Calculated properties

At the rev-vdW-DF2 level, Au₂Ga [#139] shows a density of electronic states g(E) within roughly 0.2 eV on either side of the Fermi level of 0.322 states/eV per atom and a mean magnitude of the group velocity on the Fermi surface of 10.03 10⁵ m/s.

At the DFT-PBEsol level, Pb₂GeSi₅ [#8] (uniaxial strain ε = -3% along [010]) shows a density of electronic states g(E) within roughly 0.2 eV on either side of the Fermi level of 0.091 states/eV per atom, an energy difference ΔE with respect to the unstrained lattice of 6.376 meV atom⁻¹ and a uniaxial normal stress (compression negative) of -2.813 GPa.